* clean copper (111) surface, reaction Hf(MeCp)2Me2 → C14H19Hf* + H* (by C-H scission; Hf(MeCp)2Me2 = dimethylbis(methylcyclopentadienyl)hafnium), 1.48 nm² cell: r2SCAN+rVV10 dTS(C–H) of the bond cleaved in the reaction 1.65 Å, lower bound for the imaginary normal-mode frequency of the first-order saddle point 1175 1/cm, ΔZPE‡ relative to the separated reactants -0.23 eV